Computed values

With r2SCAN+rVV10, we obtain for a polar o-phase (Pca21) HfO2 (111) film with 5 layers of metal ions and vacuum on both sides (spontaneous polarization along c, positive termination gains 1 F⁻ and negative termination has 1 O swapped for F, both per 45 Å²) (remark: not checked against measurements) a mean bond length of F bound to 2 cations (at the polarization's negative face) of 2.16 Å, a mean Bader charge of F bound to 2 cations (at the polarization's negative face) of -0.78 e, a mean bond length of O bound to 2 cations (at the polarization's negative face) of 1.99 Å, a mean Bader charge of O bound to 2 cations (at the polarization's negative face) of -1.27 e, a mean bond length of O bound to 3 cations (at the polarization's negative face) of 2.14 Å and a mean Bader charge of O bound to 3 cations (at the polarization's negative face) of -1.33 e.